DFT results

According to GW (G₀W₀@PBEsol), Cu4C4N4SeS3 (space group R3m, No. 160) has a calculated VBM–CBM gap of 3.01 eV.

According to r2SCAN+D3(BJ), In3Te4 (space group C2/m) has a DOS near EF (about ±0.4 eV) of 0.194 states/eV per atom.